Computed values

monoclinic hafnium oxide [P2_1/c], H-H pair (H_{i}–H_{i}), M_tot = 1 μ_B at q = -1, M_tot = 0 μ_B at q = -2, metastable state at q = -2 / r2SCAN meta-GGA (remark: one charge is never the lowest (negative U); the pair isn't bound at some charges; the host also self-traps holes; such energies were too low in their lab check) / vertical emission energy for radiative hole capture at charge state -2: 0.84 eV